Relaxed structures from a DFT study of these cases:
- bulk polar (Pca21) Hf0.5Zr0.5O2; ordered alloy, stress-free
- bulk fcc Rh; stress-free
- a shorted capacitor of polar (Pca21) Hf0.5Zr0.5O2 (111) between Rh(111) electrodes; 6 cation planes thick, ordered alloy, fcc Rh strained to fit the film, abrupt single-domain model

They can include metastable forms, forms that only their symmetry keeps from distorting, and reference structures, such as a clean host or a free molecule. Many lattices were held, and may come from another functional. Learned potentials proposed many of the starting structures, and made any amorphous part.

A periodic stack of film and electrode (2 H, 12 Hf, 48 O, 35 Rh and 12 Zr atoms), relaxed in r2SCAN+rVV10 with its third lattice vector free:
109
Lattice="-3.4862 6.227 0 -7.2698 0 0 -2.6652 0.9232 29.0397" pbc="T T T"
Hf -8.93 3.237 0.155
O -3.494 2.012 0.486
O -9.011 5.382 0.926
O -6.926 2.952 0.965
O -0.617 0.402 1.711
O -4.58 3.761 1.926
O -6.797 6.236 2.07
O -9.116 3.21 2.26
Hf -3.54 2.053 2.745
O -5.457 1.175 2.775
Zr -7.267 2.102 2.885
Zr -8.656 5.283 2.992
Hf -5.149 5.354 3.073
O -6.922 4.121 3.502
O -1.744 1.217 3.807
O -3.207 5.111 3.877
O -4.087 2.54 4.634
O -8.06 5.853 4.961
O -6.815 2.126 5.066
O -5.335 5.334 5.208
O -8.948 3.306 5.675
Hf -7 4.151 5.727
Zr -3.489 4.222 5.83
Zr -1.394 1.174 5.916
Hf -5.148 1.259 6.023
O -10.415 6.237 6.447
O -3.204 1.028 6.834
O -5.214 3.34 6.757
O -7.571 4.647 7.609
O -8.06 1.755 7.894
O -3.025 4.241 8.003
O -5.338 1.227 8.154
O -5.167 5.431 8.596
Hf -10.495 6.27 8.666
Zr -6.98 6.34 8.786
Zr -4.879 3.304 8.866
Hf -8.634 3.378 8.972
O -3.145 2.128 9.4
O -8.717 5.462 9.72
O -6.686 3.148 9.795
O -7.6 0.558 10.547
O -4.242 3.919 10.791
O -6.511 6.333 10.949
O -8.813 3.353 11.113
O -5.17 1.314 11.543
Hf -3.228 2.165 11.592
Zr -6.999 2.211 11.717
Zr -8.356 5.411 11.826
Hf -4.826 5.487 11.945
O -6.578 4.234 12.379
O -8.764 1.356 12.678
O -10.153 5.357 12.762
O -3.932 2.834 13.352
O -7.627 6.07 13.75
O -6.579 2.193 13.869
O -4.996 5.507 14.111
O -8.606 3.563 14.352
Hf -6.708 4.284 14.513
Zr -10.488 4.274 14.721
Zr -8.324 1.301 14.772
Hf -4.87 1.4 14.785
O -9.988 6.368 15.346
O -2.947 1.789 15.444
O -5.063 3.413 15.505
H -6.08 5.69 16.4
H -8.413 3.895 16.607
Rh -5.918 0.573 17.38
Rh -7.297 5.045 17.386
Rh -3.209 1.525 17.483
Rh -7.88 2.36 17.467
Rh -5.256 3.269 17.52
Rh -9.944 4.174 17.546
Rh -4.678 5.953 17.512
Rh -6.33 2.075 19.61
Rh -7.803 6.555 19.587
Rh -8.957 1.205 19.668
Rh -3.714 2.974 19.651
Rh -8.352 3.884 19.671
Rh -5.765 4.75 19.663
Rh -10.409 5.656 19.693
Rh -7.405 0.92 21.832
Rh -4.784 1.809 21.786
Rh -9.445 2.681 21.832
Rh -6.815 3.598 21.811
Rh -4.211 4.479 21.83
Rh -8.855 5.377 21.821
Rh -6.251 6.256 21.834
Rh -7.872 2.422 23.93
Rh -3.233 1.51 24.023
Rh -5.252 3.315 23.995
Rh -9.955 4.172 23.979
Rh -7.297 5.096 23.991
Rh -11.968 5.982 24.024
Rh -9.33 6.862 23.982
Rh -6.331 2.145 26.083
Rh -3.722 2.969 26.142
Rh -8.334 3.916 26.075
Rh -10.404 5.67 26.066
Rh -8.878 1.313 26.183
Rh -5.788 4.81 26.182
Rh -7.843 6.535 26.195
O -10.452 5.383 28.019
O -3.744 2.538 28.169
O -8.289 2.004 28.265
O -5.939 5.119 28.27
O -8.119 6.258 28.631
Zr -7.852 4.109 28.935
Hf -6.188 7.117 28.887
Zr -9.996 7.137 28.988

A periodic stack of film and electrode (2 H, 12 Hf, 48 O, 35 Rh and 12 Zr atoms), relaxed in r2SCAN+rVV10 with its third lattice vector free:
109
Lattice="-3.4862 6.227 0 -7.2698 0 0 1.6521 -2.5033 29.1794" pbc="T T T"
Hf -8.944 3.228 0.122
O -3.435 1.988 0.498
O -9.036 5.313 0.919
O -6.984 3.009 0.974
O -0.621 0.376 1.697
O -4.602 3.696 1.961
O -3.346 -0.021 2.094
O -1.869 3.185 2.273
O -5.479 1.148 2.765
Hf -3.534 2.005 2.755
Zr -7.282 2.085 2.872
Zr -8.679 5.247 2.985
Hf -5.167 5.331 3.07
O -6.936 4.095 3.511
O -1.747 1.181 3.803
O -3.232 5.081 3.877
O -4.093 2.497 4.644
O -4.602 -0.41 4.965
O -6.832 2.098 5.066
O -5.355 5.308 5.205
O -8.966 3.273 5.681
Hf -7.018 4.121 5.723
Zr -3.508 4.193 5.826
Zr -1.411 1.145 5.916
Hf -5.166 1.228 6.019
O -6.952 -0.018 6.45
O -3.221 0.991 6.837
O -5.23 3.314 6.756
O -7.586 4.613 7.612
O -8.081 1.723 7.899
O -3.043 4.213 8.005
O -5.357 1.198 8.153
O -5.184 5.401 8.602
Hf -7.027 0.014 8.667
Zr -3.511 0.083 8.78
Zr -4.897 3.275 8.862
Hf -8.65 3.35 8.969
O -3.166 2.099 9.4
O -5.245 -0.792 9.719
O -6.702 3.115 9.797
O -0.342 0.521 10.555
O -4.266 3.887 10.797
O -3.038 0.075 10.952
O -8.829 3.325 11.113
O -5.183 1.28 11.559
Hf -3.241 2.134 11.586
Zr -7.011 2.184 11.716
Zr -4.88 -0.849 11.822
Hf -1.359 -0.772 11.951
O -6.601 4.205 12.388
O -1.503 1.332 12.679
O 0.589 -0.914 12.768
O -3.923 2.797 13.354
O -4.168 -0.209 13.755
O -6.592 2.175 13.868
O -1.534 -0.74 14.131
O -8.616 3.517 14.452
Hf -6.723 4.259 14.549
Zr -3.232 4.256 14.719
Zr -1.062 1.276 14.77
Hf -4.882 1.362 14.763
O -6.521 0.11 15.331
O -2.96 1.686 15.432
O -5.052 3.378 15.485
Rh -5.878 0.464 17.339
Rh -3.821 -1.287 17.392
Rh -3.185 1.396 17.437
Rh -1.186 -0.376 17.5
Rh -7.875 2.313 17.452
Rh -5.266 3.206 17.48
Rh -2.617 4.082 17.514
Rh -4.308 0.238 19.537
Rh -2.278 -1.553 19.607
Rh 0.361 -0.661 19.639
Rh -1.664 1.125 19.623
Rh -6.319 1.994 19.574
Rh -3.713 2.883 19.596
Rh -8.34 3.798 19.646
Rh -4.773 1.717 21.744
Rh -0.705 -1.826 21.78
Rh -5.385 -0.952 21.766
Rh -2.742 -0.048 21.783
Rh -7.401 0.837 21.801
Rh -2.164 2.602 21.782
Rh -6.796 3.508 21.775
Rh -3.8 -1.218 23.886
Rh -5.852 0.538 23.942
Rh -5.251 3.201 23.918
Rh -1.16 -0.31 23.993
Rh -3.213 1.441 23.951
Rh -7.863 2.333 23.964
Rh -2.644 4.103 23.96
Rh -2.255 -1.546 26.054
Rh -4.295 0.272 26.057
Rh -6.315 2.035 26.07
Rh -3.685 2.929 26.116
Rh -8.316 3.853 26.052
Rh 0.438 -0.638 26.174
Rh -1.641 1.236 26.224
H -2.747 -0.048 26.897
H -1.056 -1.941 27.108
O -6.221 1.988 28.057
O 0.6 -0.888 28.253
O -1.662 1.681 28.366
O -3.982 -1.362 28.606
O -3.848 2.775 28.9
Hf -1.898 3.687 28.999
Zr -5.73 3.683 29.145
Zr -3.525 0.667 29.173
